compound & space group & functional & result \\
\hline
ScNiRhPt & No. 47 & r2SCAN meta-GGA & real permittivity ε′ at 633 nm 4.0; ε$_{2}$ at 633 nm 22 \\
Zr$_{5}$NbN$_{6}$ & No. 12 & r2SCAN meta-GGA & Im ε$_{inter}$ at ħω = 3 eV 1.6; Im ε$_{inter}$ at ħω = 5 eV 4.0 \\
CaNiSiO4·H2O & Cc & r²SCAN+U & theoretical bandgap 3.54 eV \\
Fe$_{4}$RhAl$_{5}$ & No. 47 & r2SCAN meta-GGA & worst-axis ρ$_{0λ}$ 45.8 ×10⁻¹⁶ Ω m² \\
CuBi$_{2}$ & No. 12 & r²SCAN+rVV10 & Im ε$_{inter}$ at ħω = 0.5 eV 83; Im ε$_{inter}$ at ħω = 0.75 eV 73; Im ε$_{inter}$ at ħω = 1 eV 51; Im ε$_{inter}$ at ħω = 1.25 eV 42; Im ε$_{inter}$ at ħω = 1.5 eV 42; Im ε$_{inter}$ at ħω = 2 eV 31 \\
Hf$_{4}$Fe$_{2}$Sn$_{5}$ & No. 10 & r2SCAN meta-GGA & maximum sphere-projected spin moment 1.58 μB \\
Ta$_{2}$MoCr & No. 123 & r2SCAN meta-GGA & color coordinate L* 77; CIELAB a* 0.00; CIELAB yellow-blue coordinate b* -1; CIELAB chroma 1 \\
Mn$_{2}$(SO$_{4}$)(OH)$_{2}$ & No. 15 & r²SCAN+U & compression modulus 80 GPa \\